Computed values

Zn$_3$CoSc$_2$ (R$\bar{3}$m, #166) by r2SCAN => C11 179 GPa, C12 76.2 GPa, C13 51.2 GPa, C33 187 GPa, C44 62.9 GPa, C14 9.9 GPa
YSc2AuO (P4/mmm) by r2SCAN => Y 4d partial density of states at the Fermi level per eV per Y atom 0.77, Sc 3d partial density of states at the Fermi level per eV per Sc atom 1.04, Au 5d partial density of states at the Fermi level per eV per Au atom 0.12, O 2p partial density of states at the Fermi level per eV per O atom 0.010
Zn$_6$IrNiSr$_2$ (R$\bar{3}$m, #166) by r2SCAN => worst-axis resistivity scaling figure of merit ρ$_0$ × λ 28.2 ×10⁻¹⁶ Ω m²
La$_4$P$_2$Cl$_3$ (P$\bar{3}$m1, #164) by r2SCAN+rVV10 => spectral reflectance R(λ) at 450 nm 19 %, spectral reflectance R(λ) at 550 nm 10 %, spectral reflectance R(λ) at 633 nm 9 %, spectral reflectance R(λ) at 650 nm 15 %
Zn$_3$TaZr$_4$ (P4/mmm, #123) by r2SCAN => d$_{NN}$(Zr–Zn) 2.88 Å, d$_{NN}$(Zr–Ta) 2.97 Å
Zn$_{16}$CuHf$_2$ (R3m, #160) by r2SCAN => spectral reflectance R(λ) at 450 nm 56 %, spectral reflectance R(λ) at 550 nm 56 %, spectral reflectance R(λ) at 633 nm 56 %, spectral reflectance R(λ) at 650 nm 55 %
BaInBi3 (Pmn21) by r2SCAN+rVV10 => average volume per atom 35.6 Å3/atom
In$_9$Ir$_2$Ba (P6/mmm, #191) by r2SCAN => Ba 5d partial density of states at the Fermi level per eV per Ba atom 0.23, Ir 5d partial density of states at the Fermi level per eV per Ir atom 0.15, In 5s partial density of states at the Fermi level per eV per In atom 0.021, In 5p partial density of states at the Fermi level per eV per In atom 0.12
CrSbO$_4$ (I$\bar{4}$m2, #119) by r2SCAN+U => first-order pressure coefficient of the electronic gap 9.7 meV/GPa, calculated hydrostatic deformation potential of the gap (dE_g/dlnV) -1.57 eV, calculated hydrostatic deformation potential of the lowest direct gap (dE/d ln V) -4.91 eV, logarithmic volume derivative of the magnetic moment 0.14, inverse volume compressibility 162 GPa
SnMg$_5$Ca$_6$ (Cmmm, #65) by r2SCAN => tin 5s occupation number per atom 1.8, occupied Sn 5s band center relative to the Fermi level -7.11 eV, tin 5p occupation number per atom 4.3, occupied Sn 5p band center relative to the Fermi level -1.74 eV
RbMoO2(AsO4) (Fddd) by r2SCAN => energy separation between the two highest valence bands 0.00 eV
Sn$_2$MgY$_2$ (P4/mbm, #127) by HSE06 => calculated band gap E$_g$ 0.00 eV
AgMgSc$_3$ (Cmcm, #63) by r2SCAN => ΔH$_f$ -0.09 eV per atom
RbKHg2As2 (P-3m1) by r2SCAN+rVV10 => d$_{NN}$(Hg–As) 2.63 Å, d$_{NN}$(K–Hg) 3.56 Å, d$_{NN}$(Rb–As) 3.69 Å
MoV$_2$K$_3$O$_8$ (P$\bar{3}$m1, #164) by r2SCAN+U => ΔH$_f$ -2.37 eV per atom
YbAsS (Pnma, #62) by r2SCAN => sulfur 3p occupation number per atom 4.6, occupied S 3p band center relative to the Fermi level -2.96 eV
Ga$_2$Mg$_9$Sr (I4$_1$/amd, #141) by r2SCAN => real dielectric function ε$_1$(633 nm) -22, ε$_2$ at 633 nm 23
EuZnGe (P63/mmc) by r2SCAN => absolute value of eQV_zz/h at the zinc nucleus 24.7 MHz, frequency of the uppermost Zn NQR line 7.40 MHz, V$_{zz}$(Ge) -3.06 ×10²¹ V/m², Ge-site field-gradient asymmetry parameter 0.00, absolute value of eQV_zz/h at the germanium nucleus 14.5 MHz, frequency of the uppermost Ge NQR line 2.41 MHz
C18H14N2O (C2/c) by r2SCAN+rVV10 => average volume per atom 9.4 Å3/atom
NaPdS$_2$O$_8$ (C2/m, #12) by r2SCAN => V$_{zz}$(Na) 0.85 ×10²¹ V/m², Na-site field-gradient asymmetry parameter 0.94, absolute value of eQV_zz/h at the sodium nucleus 2.13 MHz, frequency of the uppermost Na NQR line 1.21 MHz, V$_{zz}$(S) -3.34 ×10²¹ V/m², S-site field-gradient asymmetry parameter 0.44
Al$_8$Cu$_4$Hf (I4/mmm, #139) by r2SCAN => ⟨V$_{Bader}$⟩(Hf) 16.8 Å^3, ⟨V$_{Bader}$⟩(Cu) 18.6 Å^3, ⟨V$_{Bader}$⟩(Al) 12.0 Å^3
lithium nitrate (R-3c) by r2SCAN shifted to the HSE06 gap => direct absorption edge (α = 1 μm⁻¹) 5.73 eV, calculated excess of the optical onset over the energy gap 0.54 eV, direct absorption edge (α = 10 μm⁻¹) 6.21 eV, direct optical absorption coefficient α at λ = 589 nm 0.00 per μm, maximum theoretical PV efficiency for a 0.5-micrometer-thick absorber (direct absorption only) 0.0 %
Au$_2$NiSr$_8$ (C2/m, #12) by r2SCAN => d$_{NN}$(Sr–Ni) 2.92 Å, d$_{NN}$(Sr–Au) 3.16 Å
NaBeCrSe3 (Cmcm) by r2SCAN => effective mass of electrons along the crystallographic c axis 0.43 mₑ, electron m* (∥ a) 3.2 mₑ
C14H15NO4 (C2/c) by r2SCAN+rVV10 => V$_{zz}$(N) 0.60 ×10²¹ V/m², N-site field-gradient asymmetry parameter 0.83, absolute value of eQV_zz/h at the nitrogen nucleus 0.298 MHz, frequency of the uppermost N NQR line 0.285 MHz
Nb$_4$GaSe$_4$S$_4$ (F$\bar{4}$3m, #216) by r2SCAN => ΔH$_f$ -1.11 eV per atom
Ca$_2$GeN (Cmcm, #63) by r2SCAN => compression modulus 60 GPa
Rb2Sc2TiS6 (C2/m) by r2SCAN+rVV10 => average partial charge on rubidium by Bader partitioning 0.82 e, average partial charge on scandium by Bader partitioning 1.87 e, average partial charge on titanium by Bader partitioning 1.93 e, average partial charge on sulfur by Bader partitioning -1.22 e
Sc$_5$SbSe$_5$ (C2/m, #12) by r2SCAN => perceptual lightness L* 59, a* -2, colour coordinate b* -7, chroma in the CIE L*a*b* colour space 7
KFr$_2$SbI$_6$ (Fm$\bar{3}$m, #225) by r2SCAN+rVV10 => ΔH$_f$ -1.17 eV per atom
Ta4Rh5Sb5 (I-4) by r2SCAN => electron density-of-states effective mass 1.3 mₑ, conduction band effective density of states N$_c$ at room temperature 3.9e+19 cm⁻³, energy distance from the lowest conduction band to the next 0.23 eV, m$_h$ 1.4 mₑ, m*$_{DOS}$,h 3.8 mₑ, N$_V$ (300 K) 1.8e+20 cm⁻³
Ru$_5$V$_2$ScB$_2$ (Cmmm, #65) by r2SCAN => ⟨V$_{Bader}$⟩(Sc) 9.7 Å^3, ⟨V$_{Bader}$⟩(V) 9.5 Å^3, ⟨V$_{Bader}$⟩(Ru) 16.4 Å^3, ⟨V$_{Bader}$⟩(B) 7.4 Å^3